First-principles data

## ferromagnetic Co(0001) with one Co atom at a depth of 4.0 Å replaced by F
BEEF-vdW on rescaled rev-vdW-DF2 geometries results
remark: the same calculation in rev-vdW-DF2 missed its lab check on pure metals
formation energy of substitutional F on the Co site, with μ_F from gas-phase HF − ½ H₂ and μ_Co from ferromagnetic bulk Co: 3.16 eV

## cyclo[CH₂CH₂CH₂CH₂CH₂]* + * → cyclo[CH₂CH₂CH₂CH₂CH]* + H* over Rh(211)
harmonic transition-state theory on RPBE//rev-vdW-DF2 results
remark: the reactant is unbound in this method, so this means little
base-10 logarithm of the forward reaction rate constant in s⁻¹ at 200 °C: 6.9
base-10 logarithm of the forward reaction rate constant in s⁻¹ at 300 °C: 7.8
base-10 logarithm of the forward reaction rate constant in s⁻¹ at 400 °C: 8.5